DFT results

According to r2SCAN+rVV10//rev-vdW-DF2, Ir(111) with adsorbed HCl (remark: the same calculation in rev-vdW-DF2 missed its lab check on binding energies) has an adsorption free energy in the harmonic approximation at 200 °C and 10 Pa of 0.55 eV, an adsorption free energy in the harmonic approximation at 300 °C and 10 Pa of 0.74 eV and an adsorption free energy in the harmonic approximation at 400 °C and 10 Pa of 0.93 eV.

At the optB88-vdW//rev-vdW-DF2 level, cyclic CH(CH2CH3)CH2CH2CH2CH2 adsorbed on the Co(0001) surface (remark: the same calculation in rev-vdW-DF2 missed its lab check on binding energies) shows an adsorption free energy in the harmonic approximation at 200 °C and 10 Pa of 0.35 eV, an adsorption free energy in the harmonic approximation at 300 °C and 10 Pa of 0.61 eV and an adsorption free energy in the harmonic approximation at 400 °C and 10 Pa of 0.86 eV.

According to optB88-vdW//rev-vdW-DF2, CH2NH adsorbed on Ru(0001) (remark: the same calculation in rev-vdW-DF2 missed its lab check on binding energies) has an adsorption free energy in the harmonic approximation at 200 °C and 10 Pa of -0.54 eV, an adsorption free energy in the harmonic approximation at 300 °C and 10 Pa of -0.27 eV and an adsorption free energy in the harmonic approximation at 400 °C and 10 Pa of 0.00 eV.

At the optB88-vdW//rev-vdW-DF2 level, CH3CH(CH3)CH3/NiAl(110) with mixed Al/Ni termination (remark: the same calculation in rev-vdW-DF2 missed its lab check on binding energies) shows an adsorption free energy in the harmonic approximation at 200 °C and 10 Pa of 0.64 eV, an adsorption free energy in the harmonic approximation at 300 °C and 10 Pa of 0.86 eV and an adsorption free energy in the harmonic approximation at 400 °C and 10 Pa of 1.07 eV.

According to RPBE//rev-vdW-DF2, Mo(321) with adsorbed MoOBr (remark: the same calculation in rev-vdW-DF2 missed its lab check on binding energies; some starts fell apart, so it may be short-lived) has an adsorption free energy in the harmonic approximation at 200 °C and 10 Pa of -4.07 eV, an adsorption free energy in the harmonic approximation at 300 °C and 10 Pa of -3.77 eV and an adsorption free energy in the harmonic approximation at 400 °C and 10 Pa of -3.48 eV.

At the optB88-vdW//rev-vdW-DF2 level, SiCl3N(CH3)2 on a tetragonal MoSi2(110) surface terminated by both Mo and Si atoms (remark: the same calculation in rev-vdW-DF2 missed its lab check on binding energies) shows an adsorption free energy in the harmonic approximation at 200 °C and 10 Pa of -0.32 eV, an adsorption free energy in the harmonic approximation at 300 °C and 10 Pa of -0.03 eV and an adsorption free energy in the harmonic approximation at 400 °C and 10 Pa of 0.25 eV.

At the rev-vdW-DF2 level, SiH2I2(ads) on the mixed Si–Ti termination of C54-TiSi2(131) (unit cell edges a < b < c) (remark: this method missed its lab check on binding energies; an adsorbate has partly split; some starts fell apart, so it may be short-lived) shows an adsorption free energy in the harmonic approximation at 200 °C and 10 Pa of -0.99 eV, an adsorption free energy in the harmonic approximation at 300 °C and 10 Pa of -0.72 eV and an adsorption free energy in the harmonic approximation at 400 °C and 10 Pa of -0.46 eV.

According to rev-vdW-DF2, O2 adsorbed on Si-terminated Mo3Si(110) (remark: this method missed its lab check on binding energies) has an adsorption free energy in the harmonic approximation at 200 °C and 10 Pa of -1.30 eV, an adsorption free energy in the harmonic approximation at 300 °C and 10 Pa of -1.06 eV and an adsorption free energy in the harmonic approximation at 400 °C and 10 Pa of -0.81 eV.

At the optB88-vdW//rev-vdW-DF2 level, the cyclopentadiene/Cu(111) adsorption system (remark: the same calculation in rev-vdW-DF2 missed its lab check on binding energies) shows an adsorption free energy in the harmonic approximation at 200 °C and 10 Pa of 0.64 eV, an adsorption free energy in the harmonic approximation at 300 °C and 10 Pa of 0.89 eV and an adsorption free energy in the harmonic approximation at 400 °C and 10 Pa of 1.14 eV.

At the optB88-vdW//rev-vdW-DF2 level, SiBr4 bound to the Si-terminated (210) face of HfSi (unit cell with b < c < a) (remark: the same calculation in rev-vdW-DF2 missed its lab check on binding energies) shows an adsorption free energy in the harmonic approximation at 200 °C and 10 Pa of 0.26 eV, an adsorption free energy in the harmonic approximation at 300 °C and 10 Pa of 0.51 eV and an adsorption free energy in the harmonic approximation at 400 °C and 10 Pa of 0.75 eV.

At the r2SCAN+rVV10//rev-vdW-DF2 level, cyclo[CH2CH2CH2CH2CH2CH2CHCH] adsorbed on Si-terminated PtSi(011) (axes b < a < c) (remark: the same calculation in rev-vdW-DF2 missed its lab check on binding energies) shows an adsorption free energy in the harmonic approximation at 200 °C and 10 Pa of -0.78 eV, an adsorption free energy in the harmonic approximation at 300 °C and 10 Pa of -0.49 eV and an adsorption free energy in the harmonic approximation at 400 °C and 10 Pa of -0.20 eV.

At the optB88-vdW//rev-vdW-DF2 level, W(110) with adsorbed N(CH3)3 (remark: the same calculation in rev-vdW-DF2 missed its lab check on binding energies) shows an adsorption free energy in the harmonic approximation at 200 °C and 10 Pa of 0.01 eV, an adsorption free energy in the harmonic approximation at 300 °C and 10 Pa of 0.26 eV and an adsorption free energy in the harmonic approximation at 400 °C and 10 Pa of 0.51 eV.

At the rev-vdW-DF2 level, cyclo[CH2CH2CH2CH2CH2](ads) on Al3Sc(111), Al/Sc-terminated (remark: this method missed its lab check on binding energies) shows an adsorption free energy in the harmonic approximation at 200 °C and 10 Pa of 0.73 eV, an adsorption free energy in the harmonic approximation at 300 °C and 10 Pa of 0.96 eV and an adsorption free energy in the harmonic approximation at 400 °C and 10 Pa of 1.20 eV.

At the optB88-vdW//rev-vdW-DF2 level, PH3 on Al-terminated θ-CuAl2(001) (remark: the same calculation in rev-vdW-DF2 missed its lab check on binding energies) shows an adsorption free energy in the harmonic approximation at 200 °C and 10 Pa of 0.57 eV, an adsorption free energy in the harmonic approximation at 300 °C and 10 Pa of 0.78 eV and an adsorption free energy in the harmonic approximation at 400 °C and 10 Pa of 0.99 eV.

At the rev-vdW-DF2 level, AlClF2* on Al-terminated RuAl(100) (remark: this method missed its lab check on binding energies) shows an adsorption free energy in the harmonic approximation at 200 °C and 10 Pa of -1.42 eV, an adsorption free energy in the harmonic approximation at 300 °C and 10 Pa of -1.15 eV and an adsorption free energy in the harmonic approximation at 400 °C and 10 Pa of -0.88 eV.

According to r2SCAN+rVV10//rev-vdW-DF2, SiHBr3 adspecies on the Si termination of tetragonal WSi2(112) (remark: the same calculation in rev-vdW-DF2 missed its lab check on binding energies) has an adsorption free energy in the harmonic approximation at 200 °C and 10 Pa of 0.77 eV, an adsorption free energy in the harmonic approximation at 300 °C and 10 Pa of 1.02 eV and an adsorption free energy in the harmonic approximation at 400 °C and 10 Pa of 1.27 eV.